* Cs2InCrI6 [Fm-3m]: PBEsol+DMFT (remark: not the ground state) largest lasting magnetic moment of any d shell in the paramagnetic regime 3.613 μ_B, highest instantaneous on-site magnetic moment of the d electrons 3.780 μ_B
* TiMnPdCd [Pmmm], -0.75% biaxial strain parallel to (010): PBEsol+DMFT largest lasting magnetic moment of any d shell in the paramagnetic regime 1.959 μ_B, highest instantaneous on-site magnetic moment of the d electrons 2.697 μ_B, QP mass enhancement 3.215